First-principles data

With optB88-vdW//r2SCAN+rVV10, we obtain for the reaction [C2H3O2]* + Hf(OiPr)4 → OiPr* + [C2H3O2]Hf(OiPr)3 (Hf(OiPr)4 = tetraisopropoxohafnium) at a full inhibitor layer of acetic acid (bound by AcOH + NH2* → C2H3O2* + NH3; 4.3 per nm²) on a-Si3N4 slab terminated by NH2 (4.3 nm⁻²) and NH (4.3 nm⁻²) (1.16 nm² supercell) (remark: not checked against measurements; its edge-sharing tetrahedra may be unusually reactive; one patch of a glass that a learned potential made; the slab has a lower form) a transition-state energy (relative to the separated reactants) of 1.15 eV, a reaction energy (from the separated reactants to the adsorbed products) of -0.43 eV and a reaction energy (from the separated reactants to the separated products) of -0.41 eV.